Computed values

bare ZrO2(-111) in the monoclinic phase, reaction HfCl4 → HfCl3* + Cl* (dissociative adsorption), 1.33 nm² cell by RPBE//r2SCAN+rVV10 (remark: not checked against measurements) => precursor-state adsorption energy before reaction (negative = bound) -1.01 eV, reaction energy from separated reactants to product -0.90 eV, ΔE_rxn from the separated reactants to the product, at the most favourable site found -1.04 eV
OH-terminated amorphous SiO2 (4.1 OH nm⁻²), MoO2Cl2 adsorbed on a full inhibitor layer of trimethoxy(propyl)silane (bound by Si(nPr)(OMe)3 + H* → SiC5H13O2* + CH4O; 2.8 per nm²), less one molecule per cell,, 1.45 nm² cell by r2SCAN+rVV10 (remark: one patch of a glass that a learned potential made; the slab has a lower form) => shortest distance from the molecule's Mo to the surface's O 2.37 Å, height of the precursor Mo atom above the topmost heavy atom of the undisturbed layer -2.3 Å, net charge of the adsorbed molecule by Bader charge analysis -0.08 e
Al in Fm-3m, W on Al's site next to a vacancy of Al, in the lowest form on its migration path by r²SCAN (remark: the same calculation in PBEsol missed its lab check) => V_rel -7.5 Å³
reaction C6H6* → CHCHCHCHCHCH* on Cu(111) by harmonic transition-state theory on RPBE//rev-vdW-DF2 (remark: the reactant is unbound in this method, so this means little) => log10 of the rate constant of the forward reaction in s⁻¹ at 200 °C -16.7, log10 of the rate constant of the forward reaction in s⁻¹ at 300 °C -11.8, log10 of the rate constant of the forward reaction in s⁻¹ at 400 °C -8.4
Cl substituting for Sc at the Σ3 (112)[1-10] symmetric tilt grain boundary in L12 Al3Sc, 0.61 solute atoms per nm² by LAK + Landauer transport (remark: the same calculation in r2SCAN missed its lab check on pure metals' clean boundaries; may not be converged) => additional specific resistance due to the solute 0.070 fΩ m², areal resistance 1.85 fΩ m², mean electron reflection probability 50.9 %, Landauer conductance per unit area 0.2756 ×10¹⁵ S/m²
N on O's site in amorphous Ga2O3, at an O site originally bonded to Ga at 1.86 Å, Ga at 1.89 Å, Ga at 1.96 Å, Fermi level at the conduction band minimum, against ½N2 and ½O2 by HSE06 (remark: a learned potential made the glass; not checked against measurements, and a related check on crystals missed; one site in one model) => energy required to form the defect in charge state +1 6.50 eV, energy required to form the defect in charge state -1 2.93 eV
transformation of Cl2 plus Ge(OH)2(GeH3)2 into GeH3Cl plus GeCl(OH)2(GeH3) under aqueous conditions, undissociated molecules at 1 mol/L in pure water, no explicit solvent by LC-ωPBE-D3(BJ)/SMD//B3LYP-D4 (remark: checked against only a few measurements) => Gibbs free energy of reaction at 25 °C -320.5 kJ mol⁻¹
vitreous Ta2O5, one H2 molecule, at one cell's bottleneck, in a ring of 8 Ta and 8 O atoms, centred 1.5 Å from the nearest atom of the undisturbed glass, closest contact H to O 1.86 Å by transition-state theory on r2SCAN+rVV10 (remark: not checked against measurements; a learned potential made the glass; bonds of the glass change; a lower path may be missing; the top is approximate, as no saddle converged; uncertain by an order of magnitude or more; a real film may be far more permeable) => decadic logarithm of the gas permeability coefficient in mol·m⁻¹·s⁻¹·Pa⁻¹ for that cell at infinite dilution and 25 °C -33.8, decadic logarithm of the gas permeability coefficient in mol·m⁻¹·s⁻¹·Pa⁻¹ for that cell at infinite dilution and 200 °C -26.4, decadic logarithm of the gas permeability coefficient in mol·m⁻¹·s⁻¹·Pa⁻¹ for that cell at infinite dilution and 400 °C -22.6
gas-phase ion-pair formation e⁻ + TeCl(NHMe) → TeCl⁻ + NHMe⁺ (rearranged) + e⁻ by r2SCAN-D4//ωB97X-D3(BJ) (remark: not checked against measurements) => 0 K thermochemical limit for the reaction 5.98 eV
ordered Hf0.5Zr0.5O2 in P-1, triclinic, H dopant on an O site, an ordered alloy, on the 2i site with 1 Hf + 2 Zr + 1 O neighbours at a mean 2.20 Å by DD-RSH-CAM (remark: the carriers may be the host's own; a further charge may be stable; this method missed its lab check) => most positive stable charge state 1 e
Co(0001) with adsorbed Co(CO)3 by RPBE//rev-vdW-DF2 (remark: the same calculation in rev-vdW-DF2 missed its lab check; a ligand is bound by another atom than usual) => E_form using solid Co and CH4, H2O and H2 gases as references 5.65 eV
extra Au atom on the S side of free-standing Janus monolayer WSSe in the 2H phase by HSE06 (remark: such sites, shapes and spins missed their lab check) => height of gold above the surface atomic plane of the 2D layer (charge state 0) 2.38 Å, Bader net charge on gold in charge state 0 -0.06 e, M_tot (spin only, q = -1) 0.0 μB, d_NN(Au–S), q = -1 2.87 Å, height of gold above the surface atomic plane of the 2D layer (charge state -1) 2.23 Å, Bader net charge on gold in charge state -1 -0.32 e